Simulation summary

crystal & space group & functional & bulk modulus B [GPa] \\
\hline
NbZrSr2O6 & Fm-3m & DFT-r2SCAN & 177 \\
FeCr(PO4)2 & P21/m & r2SCAN+U & 76 \\
CrHf2B6 & P6/mmm & DFT-r2SCAN & 241 \\
CuPdTi4 & P4/mmm & DFT-r2SCAN & 143 \\